Crystal & Space group & Theory & Result \\
\hline
rubidium lithium plutonium bromide (RbLiPuBr$_5$) & C2/c, monoclinic & r²SCAN+rVV10 shifted to the HSE06 gap & long-wavelength refractive index 1.69; electronic part of the relative permittivity (ε$_{el}$) 2.85; optical constant n at 589 nm 1.71; static electronic birefringence 0.014; birefringence value (Δn) at λ = 589 nm 0.012; constringence 36 \\
CaHI$_2$ & C2/m, monoclinic & r²SCAN+rVV10 shifted to the HSE06 gap & long-wavelength refractive index 1.86; electronic part of the relative permittivity (ε$_{el}$) 3.47; optical constant n at 589 nm 1.91; static electronic birefringence 0.042; birefringence value (Δn) at λ = 589 nm 0.047; constringence 26 \\
tin vanadium tungsten oxide (SnV$_2$WO$_8$) & Cmmm, orthorhombic & r²SCAN+U shifted to the HSE06 gap & long-wavelength refractive index 2.44; electronic part of the relative permittivity (ε$_{el}$) 5.97; optical constant n at 589 nm 2.75; static electronic birefringence 0.244; birefringence value (Δn) at λ = 589 nm 0.648; photon energy hν at the 1 per micron onset of direct absorption 1.75 eV \\
O5 Pb1 Pu1 & C2/c & r²SCAN shifted to the HSE06 gap & long-wavelength refractive index 2.45; electronic part of the relative permittivity (ε$_{el}$) 5.98; optical constant n at 589 nm 2.84; static electronic birefringence 0.274; birefringence value (Δn) at λ = 589 nm 0.183; photon energy hν at the 1 per micron onset of direct absorption 1.90 eV \\